Computed values

With r2SCAN+U, we obtain for orthorhombic MnCa2O4 (space group Pbam) a hole mass (along b) of 1.6 m_e, a hole mass (along c) of 4.1 m_e and a hole mass (along a) of 5.1 m_e.
Calculations on monoclinic TlRb5I6 (space group C2/m) with r2SCAN+rVV10 yield a hole mass (at 6° from [101]) of 3.7 m_e, a hole mass (at 6° from [10−1]) of 7.1 m_e and a hole mass (along b) of 14 m_e.
Calculations on monoclinic C8H12HgN2S2 (space group C2/c) with r2SCAN+rVV10 yield a hole mass (along [101]) of 0.46 m_e, a hole mass (along b) of 14 m_e and a hole mass (at 7° from [10−1]) of 15 m_e.
Calculations on orthorhombic Hg2MoO6Se (space group Pbcm) with r2SCAN meta-GGA yield a hole mass (along c) of 1.9 m_e, a hole mass (along a) of 2.7 m_e and a hole mass (along b) of 3.4 m_e.
With r2SCAN+rVV10, we obtain for K2BaNpS4 (space group P2/m) a hole mass (along a) of 1.2 m_e, a hole mass (along b) of 2.3 m_e and a hole mass (normal to the ab plane) of 42 m_e.
With r2SCAN meta-GGA, we obtain for orthorhombic TiPbO3 (space group Imma) a hole mass (along b) of 0.50 m_e, a hole mass (along a) of 0.52 m_e and a hole mass (along c) of 0.56 m_e.
Calculations on hexagonal KSc(C2O4)2·2H2O (space group P6222) with r2SCAN+rVV10 yield a hole mass (in the ab plane) of 10 m_e and a hole mass (along c) of 21 m_e.
With r2SCAN+rVV10, we obtain for Zr2TeSe3 (space group Cc) a hole mass (at 2° from c) of 0.17 m_e, a hole mass (along b) of 0.29 m_e and a hole mass (at 2° from the normal to the bc plane) of 4.3 m_e.
With r2SCAN+U, we obtain for monoclinic NiBaLiF6 (space group Cc) a hole mass (at 13° from [10−1]) of 9.6 m_e, a hole mass (along b) of 10 m_e and a hole mass (at 29° from [101]) of 36 m_e.
With r2SCAN+U, we obtain for monoclinic SnFe10Ba3O20 (space group C2/m) a hole mass (at 29° from the normal to the ab plane) of 5.5 m_e, a hole mass (at 14° from [10−1]) of 11 m_e and a hole mass (along b) of 38 m_e.
With r2SCAN+rVV10, we obtain for tetragonal AmCsCl3 (space group P4/mbm) a hole mass (in the ab plane) of 2.7 m_e and a hole mass (along c) of 4.6 m_e.
With r2SCAN+rVV10, we obtain for hexagonal In2ZnS4 (space group P63mc) a hole mass (in the ab plane) of 0.54 m_e.